Calculated properties

We ran G0W0@ωB97X-D3(BJ)//ωB97X-D3(BJ) on gaseous SiMe3(OtBu) (name: (tert-butoxy)trimethylsilane) (remark: not checked against measurements) and found that its binding energy of occupied level 14 (counted from the highest, with levels of like energy grouped) is 21.9 eV, its binding energy of occupied level 15 (counted from the highest, with levels of like energy grouped) is 22.5 eV, its binding energy of occupied level 16 (counted from the highest, with levels of like energy grouped) is 22.9 eV, its binding energy of occupied level 17 (counted from the highest, with levels of like energy grouped) is 25.0 eV and its binding energy of occupied level 18 (counted from the highest, with levels of like energy grouped) is 30.4 eV.

When gaseous Sn(O2CH)2 (name: bis(formato)tin) is calculated with G0W0@ωB97X-D3(BJ)//ωB97X-D3(BJ) (remark: not checked against measurements), the binding energy of occupied level 14 (counted from the highest, with levels of like energy grouped) is 33.8 eV.

We ran G0W0@ωB97X-D3(BJ)//ωB97X-D3(BJ) on gaseous AlMe3(PMe3) (name: trimethyl(trimethylphosphine)aluminium) (remark: not checked against measurements) and found that its binding energy of occupied level 14 (counted from the highest, with levels of like energy grouped) is 23.2 eV and its binding energy of occupied level 15 (counted from the highest, with levels of like energy grouped) is 25.0 eV.

When gaseous ZnPh2 (name: diphenylzinc) is calculated with G0W0@ωB97X-D3(BJ)//ωB97X-D3(BJ) (remark: not checked against measurements), the binding energy of occupied level 14 (counted from the highest, with levels of like energy grouped) is 17.0 eV, the binding energy of occupied level 15 (counted from the highest, with levels of like energy grouped) is 17.2 eV, the binding energy of occupied level 16 (counted from the highest, with levels of like energy grouped) is 19.2 eV, the binding energy of occupied level 17 (counted from the highest, with levels of like energy grouped) is 19.3 eV, the binding energy of occupied level 18 (counted from the highest, with levels of like energy grouped) is 23.2 eV and the binding energy of occupied level 19 (counted from the highest, with levels of like energy grouped) is 26.1 eV.

When gaseous Zn(SiCl3)Cl (name: chloro(trichlorosilyl)zinc) is calculated with G0W0@ωB97X-D3(BJ)//ωB97X-D3(BJ) (remark: not checked against measurements), the binding energy of occupied level 14 (counted from the highest, with levels of like energy grouped) is 26.6 eV.